Computed values

Q: What does HSE give for the W_Hf–V_O complex in HfZrO₄ (hafnium zirconate) (Pc, no. 7) (polar orthorhombic phase, Hf and Zr in alternate (001) planes, charge 0, spin 1, on the O site with 2 Hf and 2 Zr at a mean 2.19 Å, about C1 symmetry, nucleus: Zr with 7 O at 2.04 to 2.29 Å, 3.46 Å from the atom with the most spin) (remark: not checked against measurements)?
A: The ⁹¹Zr quadrupole coupling constant CQ is -20.7 MHz and the EFG asymmetry parameter η is 0.89.

Q: What does RPBE//rev-vdW-DF2 give for the dissociation of adsorbed Si₃H₈ into adsorbed SiH₃SiHSiH₃ and H on Co/Si-terminated CoSi(100) at a preadsorbed Si coverage of 13.7 nm⁻² (in-plane cell area 1.17 nm²) (remark: the reactant is unbound in this method, so this means little)?
A: The ETS − EIS, with the adsorbed reactant as initial state is 0.55 eV.

Q: What does r²SCAN give for interstitial N at the coincidence interface of Si-terminated NiSi2(111) with N-terminated TiN(111) (one solute atom per 0.88 nm², matched at 7:12 surface cells, rotated by 10.9°, TiN strained by -2.8% and -2.8%) (remark: this method missed its lab check; an idealized interface, with no sites tried inside the TiN; the fracture surfaces are metastable; the conductor would break within itself first)?
A: The effect of solute on work of separation, per solute atom, Rice-Wang (positive = cohesion-enhancing, negative = embrittling), TiN-side fracture surface carrying the solute is 0.75 eV and the change in work of separation per unit area, solute on the TiN fracture surface is 0.14 J/m^2.

Task: estimate the rev-vdW-DF2 result for a lone Al adatom on biaxially stretched graphene (1.5% tensile strain) (remark: the same calculation in r2SCAN+rVV10 missed its lab check on barriers).
Answer: lowest hopping diffusion barrier 0.095 eV

Q: What does ωB97M-V/SMD//B3LYP-D4 with no outer waters give for [Si(C₂O₄)₃]²⁻ in aqueous solution (octahedral, singlet, ligand bound by 6 carboxyl O; ligand, in any protonation state: oxalate)?
A: The Si IAO atomic charge is 1.86 e and the mean intrinsic atomic orbital charge per oxalate ligand is -1.28 e.

Task: estimate the LAK on r2SCAN geometries result for a Ga atom (neighbours O at 1.87, 1.88, 1.90 and 2.02 Å; nearest metal Zn at 2.83 Å; 1.85 Å from the defect) at an O vacancy with one H 3.7 Å away (charge 0; as H on metal; the missing O was bonded to 1 In and 2 Ga; the metals nearest to the vacant site are In at 1.7 Å, Ga at 1.8 Å, In at 2.7 Å, Ga at 2.8 Å and Ga at 3.2 Å) in a-InGaZnO (In:Ga:Zn = 1:2:1) (remark: a learned potential made the glass; it may ionize in a larger cell; this form is never the stable one in HSE06).
Answer: Ns↑ − Ns↓ in the atom's PAW sphere 0.045 electrons, p component of the local spin magnetization in the PAW sphere 0.041 electrons and spin-up minus spin-down d occupation in the atom's PAW sphere 0.011 electrons

Task: estimate the harmonic transition-state theory on optB88-vdW//rev-vdW-DF2 result for the step Ir(CH₂CHCH₂)₃* + O* → Ir(CH₂CHCH₂)₂* + CH₂CH(CH₂)O* on Ir(111) with a preadsorbed O coverage of 5.0 nm⁻² (in-plane cell area 1.61 nm²) (remark: the same calculation in rev-vdW-DF2 missed its lab check on clean surfaces' barriers; a lower path may have been missed; only an estimate, as no saddle converged; may be too fast, as any rise to the separated fragments isn't counted).
Answer: log₁₀(k1/s⁻¹), forward step, per site with θ = 1 for each adsorbed reactant, T = 200 °C 2.4, log₁₀(k1/s⁻¹), forward step, per site with θ = 1 for each adsorbed reactant, T = 300 °C 4.1 and log₁₀(k1/s⁻¹), forward step, per site with θ = 1 for each adsorbed reactant, T = 400 °C 5.3

Q: What does r2SCAN on r2SCAN+rVV10 geometries give for a surface Rh atom (bonded to H and 9 Rh; level with the adsorbate-free surface's top heavy atom; one of 2 alike) beside the adsorbed product of the step NH2* → NH* + H* (earlier: NH2 is adsorbed alone) on Rh(111) (clean surface) (at a coverage of 1.01/nm²) (remark: the product may have lower forms)?
A: The ground-state Bader charge of Rh is -0.02 e and the Q_Bader of Rh (final state, incl. core-hole charge) is -0.13 e.

Q: What does transition-state theory with Eckart tunneling on PBE0-D3(BJ)//ωB97X-D3(BJ) (ωB97X-V for some structures) give for the gas-phase reaction MoO2(acac)2 + SiH(NH2)3 → MoH(O)2(acac) + Si(NH2)3(OC(CH3)(CHC(O)(CH3))) (second reactant: a molecular model of a hydride on nitride; surface modeled: silicon nitride; acac: acetylacetonate) (remark: not checked against measurements; part of the path wasn't followed, so the barrier may be higher)?
A: The log10 k at 100 °C (high-pressure limit, k in cm³ molecule⁻¹ s⁻¹) is -31.0, the log10 k at 200 °C (high-pressure limit, k in cm³ molecule⁻¹ s⁻¹) is -27.8, the log10 k at 300 °C (high-pressure limit, k in cm³ molecule⁻¹ s⁻¹) is -25.7 and the log10 k at 400 °C (high-pressure limit, k in cm³ molecule⁻¹ s⁻¹) is -24.2.

Q: What does LAK on r2SCAN geometries give for an O atom (bonded to 3 In and 1 Zn at 2.06 to 2.25 Å) in a-In-Zn-O (cation ratio In:Zn = 2:1) (pristine, quenched model 8) (remark: such values missed their lab check; a learned potential made the glass)?
A: The C_Q(¹⁷O) is 1.37 MHz.

Task: estimate the r2SCAN-D4/SMD//B3LYP-D4 result for Si nitride Si-N scission by NH₃ (Si(NH₂)₃-NH₂ cluster, aqueous phase) (microsolvated by 3 extra waters, 1 mol/L etchant, associative route) (remark: this method missed its lab check).
Answer: Gibbs energy ΔG at 25 °C of the third intermediate (an adduct) referenced to infinitely separated reactants 49.2 kJ/mol and relative free energy of the product complex (PC) at 25 °C, with the sum of the isolated reactants set to zero -5.2 kJ/mol

Task: estimate the PBEsol ΔSCF on r2SCAN+rVV10 geometries result for a surface Zn atom (bonded to 2 F and O, and to Cl of the adsorbate; 1.2 Å below the adsorbate-free surface's top heavy atom) beside reacted ZrCl4 (split into Cl3F2Zr (with F2 from the slab, on O and Zn) and Cl (on Zn)) on fluorinated w-ZnO(101̄0), 11.9 F nm⁻² (at a coverage of 0.75/nm²) (remark: its lab check passed, but had no case like this; the surface is metastable, as it has a lower form; its calibration, in a metal, may not carry over; other products may be lower).
Answer: EB(Zn 2p3/2) (adsorbate-free surface E_vac = 0, calibrated to one experimental line) 1028.39 eV